| crystal | space group | functional | remark | alloy formation enthalpy from the P4/mmm parent compounds PtPd4InGe and PtPd4MgGe [meV atom⁻¹] |
|---|---|---|---|---|
| Pt2Pd8MgInGe2 | I4/mmm, tetragonal | DFT-LDA | doubtful: it includes the strain energy of another functional's geometry | -1.761 |